[PBEsol] tetragonal ZrNi6Al (space group P4/mmm), V_Zr^0, periodic cell with 32 atoms: density of states within about 0.4 eV of the Fermi level = 1.001 states/eV per atom, spin polarisation near the Fermi level = -25.39 %, net spin moment of the cell = 4.654 μB, largest spin moment on one atom = 0.283 μB
[r2SCAN+D3(BJ)-ATM] Sr2Au3Bi (space group Fmmm): density of states within about 0.4 eV of the Fermi level = 0.275 states/eV per atom
[rev-vdW-DF2] trigonal TaW3S2Se6 (space group P3m1), Bi_S (site 2 of 2), sublattice concentration 1/6: density of states within about 0.4 eV of the Fermi level = 0.345 states/eV per atom
[HISS] tetragonal Ti5IrGa2 (space group I4/mmm), V_Ga^0, periodic cell with 32 atoms: density of states within about 0.4 eV of the Fermi level = 0.514 states/eV per atom